{"formula": "Al4GaFe7", "sg": "P-3m1, No. 164", "xc": "r2SCAN", "3p orbital population per Al atom (occupied states)": 2.5, "normalized first moment of the occupied Al 3p projected density of states about EF [eV]": -4.03}
{"formula": "Ta3CrBa4O12", "sg": "Im-3m, No. 229", "xc": "r2SCAN+U", "V/N [Å3/atom]": 13.4}
{"formula": "RaHAt", "sg": "P4/nmm", "xc": "r2SCAN+rVV10", "electron effective mass in the ab plane [mₑ]": 0.37, "electron effective mass me* along the c direction [mₑ]": 0.78}
{"formula": "RhLaBa2O6", "sg": "C2/m, No. 12", "xc": "r2SCAN", "Rh magnetic moment [μB]": 0.96}
{"formula": "MgHf2Al3", "sg": "P63/mmc", "xc": "r2SCAN", "total magnetic moment per atom [μB per atom]": 0.10}
{"formula": "Co4YBaP4", "sg": "P4/mmm, No. 123", "xc": "r2SCAN", "absorption cross section per unit volume of a small sphere in water from 400 to 700 nm [μm²/μm³]": 21, "absorption cross section per unit volume of a small sphere in water from 700 to 1350 nm [μm²/μm³]": 8.1}
{"formula": "RuCoY2Si2", "sg": "P-4m2, No. 115", "xc": "r2SCAN", "C11 [GPa]": 225, "C12 [GPa]": 73.8, "C13 [GPa]": 68.9, "C33 [GPa]": 136, "C44 [GPa]": 61.1, "C66 [GPa]": 116}
{"formula": "CdHgS2", "sg": "P2_1/m, No. 11", "xc": "HSE06", "calculated direct band gap [eV]": 1.43, "calculated band gap including spin-orbit coupling [eV]": 1.44, "calculated min. direct gap (incl. SOC) [eV]": 1.44}
{"formula": "MgCa2PN", "sg": "P4/mmm, No. 123", "xc": "r2SCAN", "C11 [GPa]": 170, "C12 [GPa]": 18.0, "C13 [GPa]": 34.7, "C33 [GPa]": 180, "C44 [GPa]": 66.9, "C66 [GPa]": 48.4}
{"formula": "YSrNaBr6", "sg": "P-31c, No. 163", "xc": "r2SCAN+rVV10", "Vzz(Na) [×10²¹ V/m²]": 0.098, "quadrupole asymmetry parameter for sodium": 0.00, "Na quadrupolar coupling magnitude [MHz]": 0.248, "Na NQR frequency ν_NQR (highest line) [MHz]": 0.124, "Vzz(Sr) [×10²¹ V/m²]": 1.95, "quadrupole asymmetry parameter for strontium": 0.00}
{"formula": "AuMoV2", "sg": "P4/nmm, No. 129", "xc": "r2SCAN", "DOS at the Fermi level [per eV per atom]": 0.68}
{"formula": "Am2NaS3", "sg": "Immm, No. 71", "xc": "r2SCAN", "N(EF) including spin-orbit coupling [per eV per atom]": 0.83}